Calculated properties

compound & system & method & remark & result \\
\hline
amorphous In-Ga oxide (In:Ga = 1:5) & O atom (neighbours Ga at 1.93 Å (which has 5 O), In at 2.02 Å (4 O), In at 2.11 Å (5 O); 3.42 Å from the defect) at interstitial H (charge -1; as H on metal; nearest metals In at 1.8 Å, In at 2.0 Å, Ga at 2.8 Å, Ga at 2.8 Å and In at 3.2 Å) & HSE06 on r²SCAN geometries & such values missed their lab check; a learned potential made the glass; usually not the lowest form at this charge; includes a lasting rearrangement of the glass; the sign means little, as η is near 1 & ¹⁷O quadrupolar coupling constant C_Q 3.56 MHz; quadrupole asymmetry parameter η 0.94 \\
amorphous indium gallium zinc oxide with an atomic ratio of In:Ga:Zn = 5:1:6 & O atom (bonded to 5 In; to 3 In without the defect; 2.55 Å from the defect) at an O vacancy with one H 2.4 Å away (charge -1; as H on metal; the missing O was bonded to 1 In and 2 Zn; the metals nearest to the vacant site are Zn at 1.5 Å, Zn at 1.6 Å, In at 2.4 Å, Zn at 2.8 Å and Zn at 2.9 Å) & LAK on r²SCAN geometries & such values missed their lab check; a learned potential made the glass; it may ionize in a larger cell; metals trap two of the electrons, and in HSE06 such forms are almost never as stable as charge +1 & ¹⁷O quadrupolar coupling constant C_Q 1.45 MHz \\
amorphous Ga-Zn oxide (Ga:Zn = 1:5) & O atom (bonded to 1 Ga and 2 Zn; 3.20 Å from the defect) at interstitial H (charge -1; as a hydroxyl; nearest metals Zn at 2.3 Å, Zn at 2.5 Å, Zn at 2.8 Å, Zn at 3.0 Å and Zn at 3.4 Å) & HSE06 on r²SCAN geometries & such values missed their lab check; a learned potential made the glass; metals trap two of the electrons, and in HSE06 such forms are almost never as stable as charge +1; includes a lasting rearrangement of the glass & ¹⁷O quadrupolar coupling constant C_Q 4.76 MHz \\
amorphous InGaO_x (In/Ga = 2/1) & O atom (bonded to 1 In and 2 Ga; 2.80 Å from the defect) at an O vacancy (charge +2; the missing O was bonded to 3 In and 1 Ga; nearest metals In at 2.3 Å, Ga at 2.4 Å, In at 2.5 Å, In at 3.2 Å and Ga at 3.5 Å) & LAK on r²SCAN geometries & such values missed their lab check; a learned potential made the glass & ¹⁷O quadrupolar coupling constant C_Q 4.11 MHz \\
amorphous GaZnO_x (Ga/Zn = 2/1) & O atom (bonded to 2 Ga and 1 Zn; 3.64 Å from the defect) at interstitial H (charge +1; as a hydroxyl; nearest metals Ga at 2.4 Å, Zn at 2.5 Å, Zn at 2.6 Å, Ga at 2.8 Å and Ga at 3.1 Å) & HSE06 on r²SCAN geometries & such values missed their lab check; a learned potential made the glass & ¹⁷O quadrupolar coupling constant C_Q 5.86 MHz \\
amorphous In-Ga-Zn oxide (In:Ga:Zn = 2:1:3) & O atom (bonded to 2 In, 1 Ga and 1 Zn; 2.99 Å from the defect) at an O vacancy holding one H (charge +1; as H on metal; the missing O was bonded to 1 Ga and 2 Zn; nearest metals Ga at 1.8 Å, Zn at 1.9 Å, Zn at 2.1 Å, Zn at 2.9 Å and Ga at 3.3 Å) & DFT-r2SCAN & such values missed their lab check; a learned potential made the glass & ¹⁷O quadrupolar coupling constant C_Q 3.54 MHz; quadrupole asymmetry parameter η 0.88 \\
amorphous InZnO_x (In/Zn = 5/1) & O atom (bonded to 4 In at 2.14 to 2.22 Å) (the higher in coupling of 2 such), melt-quench model no. 3, without defects & r²SCAN with semicore states & such values missed their lab check; a learned potential made the glass & ¹⁷O quadrupolar coupling constant C_Q 1.82 MHz \\
amorphous GaZnO_x (Ga/Zn = 1/2) & O atom (bonded to 1 Ga and 3 Zn at 1.86 to 2.16 Å) (the higher in coupling of 2 such), melt-quench model no. 4, without defects & r²SCAN with semicore states & such values missed their lab check; a learned potential made the glass & ¹⁷O quadrupolar coupling constant C_Q 3.19 MHz \\
amorphous InZnO_x (In/Zn = 2/1) & O atom (bonded to 3 In; 3.88 Å from the defect) at an O vacancy holding two H (charge +2; as one H on metal and a hydroxyl; the missing O was bonded to 2 In and 2 Zn; nearest metals Zn at 2.2 Å, In at 2.2 Å, Zn at 2.3 Å, In at 2.6 Å and In at 2.9 Å) & HSE06 on r²SCAN geometries & such values missed their lab check; a learned potential made the glass; includes a lasting rearrangement of the glass & ¹⁷O quadrupolar coupling constant C_Q 3.81 MHz \\
amorphous In-Ga oxide (In:Ga = 1:2) & O atom (bonded to 2 In and 1 Ga; 3.24 Å from the defect) at interstitial H (charge -1; as H on metal; nearest metals In at 1.8 Å, In at 2.0 Å, Ga at 2.7 Å, Ga at 2.9 Å and Ga at 3.0 Å) & HSE06 on r²SCAN geometries & such values missed their lab check; a learned potential made the glass; usually not the lowest form at this charge; the sign means little, as η is near 1 & ¹⁷O quadrupolar coupling constant C_Q 4.47 MHz \\
amorphous InZnO_x (In/Zn = 1/1) & O atom (bonded to 3 In; 3.32 Å from the defect) at an O vacancy with one H 2.3 Å away (charge -1; as H on metal; the missing O was bonded to 1 In and 3 Zn; the metals nearest to the vacant site are In at 1.9 Å, Zn at 2.0 Å, Zn at 2.2 Å, Zn at 2.2 Å and In at 3.0 Å) & DFT-r2SCAN & such values missed their lab check; a learned potential made the glass; it may ionize in a larger cell; metals trap two of the electrons, and in HSE06 such forms are almost never as stable as charge +1 & ¹⁷O quadrupolar coupling constant C_Q 2.79 MHz; quadrupole asymmetry parameter η 0.31 \\
amorphous InGaZnO$_{4}$ generated with a cooling rate of 3 K/ps & O atom (bonded to 1 In, 1 Ga and 1 Zn at 1.88 to 2.05 Å), melt-quench model no. 6, without defects & r²SCAN with semicore states & such values missed their lab check; a learned potential made the glass & ¹⁷O quadrupolar coupling constant C_Q 5.93 MHz \\
amorphous In-Ga oxide (In:Ga = 1:1) & O atom (bonded to 2 In and 1 Ga; 3.75 Å from the defect) at interstitial H (charge +1; as a hydroxyl; nearest metals In at 2.7 Å, In at 2.7 Å, In at 2.8 Å, Ga at 3.0 Å and Ga at 3.4 Å) & LAK on r²SCAN geometries & such values missed their lab check; a learned potential made the glass & ¹⁷O quadrupolar coupling constant C_Q 6.05 MHz \\
amorphous indium gallium zinc oxide with an atomic ratio of In:Ga:Zn = 4:1:1 & O atom (neighbours Zn at 1.94 Å (which has 3 O), In at 2.14 Å (6 O), In at 2.14 Å (6 O); 2.99 Å from the defect) at an O vacancy with one H 2.9 Å away (charge -1; as H on metal; the missing O was bonded to 3 In and 1 Zn; the metals nearest to the vacant site are In at 1.9 Å, In at 2.1 Å, Zn at 2.2 Å, In at 2.2 Å and In at 3.6 Å) & LAK on r²SCAN geometries & such values missed their lab check; a learned potential made the glass; it may ionize in a larger cell; metals trap two of the electrons, and in HSE06 such forms are almost never as stable as charge +1 & ¹⁷O quadrupolar coupling constant C_Q 2.70 MHz; quadrupole asymmetry parameter η 0.72 \\
amorphous InZnO_x (In/Zn = 1/3) & O atom (neighbours Zn at 1.91 Å (which has 4 O), Zn at 2.02 Å (5 O), In at 2.07 Å (3 O); 3.0 Å from the defect) at an O vacancy holding one H (charge -1; as H on metal; the missing O was bonded to 3 In and 1 Zn; nearest metals Zn at 1.8 Å, In at 1.9 Å, Zn at 2.0 Å, In at 2.8 Å and In at 3.7 Å) & LAK on r²SCAN geometries & such values missed their lab check; a learned potential made the glass; it may ionize in a larger cell; metals trap two of the electrons, and in HSE06 such forms are almost never as stable as charge +1; includes a lasting rearrangement of the glass & ¹⁷O quadrupolar coupling constant C_Q 5.37 MHz; quadrupole asymmetry parameter η 0.30 \\
amorphous indium gallium zinc oxide with an atomic ratio of In:Ga:Zn = 1:2:1 & O atom (bonded to 3 Ga; 2.36 Å from the defect) at an O vacancy with two H 2.2 and 4.7 Å away (charge +2; as one H on metal and a hydroxyl; the missing O was bonded to 2 In, 1 Ga and 1 Zn; the metals nearest to the vacant site are Zn at 2.0 Å, Ga at 2.1 Å, In at 2.5 Å, In at 2.9 Å and Ga at 3.2 Å) & LAK on r²SCAN geometries & such values missed their lab check; a learned potential made the glass & ¹⁷O quadrupolar coupling constant C_Q 5.14 MHz \\